{"formula": "IrRhIn2", "sg": "Fm-3m", "case": "(110) surface, 11.3 Å film", "xc": "r²SCAN+SOC", "surface energy γ [J/m²]": 1.2}
{"formula": "Cd3HgS3Se", "sg": "Cm", "case": "(010) surface, 10.4 Å film", "xc": "LDA", "remark": "doubtful: it includes the strain energy of another functional's geometry", "surface energy γ [J/m²]": 0.5}
{"formula": "Ga4NP2Sb(11-20) slab", "sg": "P3m1", "case": "9.5 Å thin film", "xc": "PBEsol", "surface energy γ [J/m²]": 0.1}
{"formula": "Ba2CaS3", "sg": "Immm", "case": "(010) surface, 12.3 Å film", "xc": "HSE06", "surface energy γ [J/m²]": 0.3}
{"formula": "ZrSnS4(110) slab", "sg": "Imma", "case": "7.7 Å thin film", "xc": "rSCAN", "remark": "doubtful: it includes the strain energy of another functional's geometry", "surface energy γ [J/m²]": 0.4}
{"formula": "Ta3W2Mo3", "sg": "Immm", "case": "(100) surface, 4.8 Å film", "xc": "PBEsol", "surface energy γ [J/m²]": 3.8}
{"formula": "Ti2TaNbC3(11-20) slab", "sg": "R3m", "case": "4.6 Å thin film", "xc": "r²SCAN+SOC", "remark": "doubtful: it includes the strain energy of another functional's geometry", "surface energy γ [J/m²]": 3.4}
{"formula": "scandium orthotantalate(010) slab", "sg": "Pmn2_1", "case": "12.6 Å thin film", "xc": "HSE06", "surface energy γ [J/m²]": 0.9}
{"formula": "Zr6SiSb2", "sg": "P-62m", "case": "(10-10) surface, 13.0 Å film", "xc": "PBEsol", "surface energy γ [J/m²]": 1.6}
{"formula": "W2Si", "sg": "Fddd", "case": "(010) surface, 4.2 Å film", "xc": "N12", "remark": "doubtful: it includes the strain energy of another functional's geometry", "surface energy γ [J/m²]": 2.7}
{"formula": "ZrPS(100) slab", "sg": "P4/nmm", "case": "8.9 Å thin film", "xc": "r²SCAN+SOC", "surface energy γ [J/m²]": 1.2}
{"formula": "SrInN(100) slab", "sg": "P4/nmm", "case": "5.8 Å thin film", "xc": "PET-MAD-S 1.6 (machine-learned potential)", "surface energy γ [J/m²]": 1.0}